amorphous phase of InGaZnO4 (3 K/ps quench), O atom (bonded to 1 In, 2 Ga and 1 Zn; to 1 In, 1 Ga and 1 Zn without the defect; 3.55 Å from the defect) at an O vacancy (charge 0; the missing O was bonded to 1 In, 1 Ga and 2 Zn; nearest metals Zn at 1.4 Å, Zn at 1.7 Å, In at 2.3 Å, Ga at 2.7 Å and Ga at 3.1 Å)
functional: LAK on r2SCAN geometries
remark: such values missed their lab check; a learned potential made the glass; includes a lasting rearrangement of the glass
oxygen-17 quadrupolar coupling C_Q: -2.34 MHz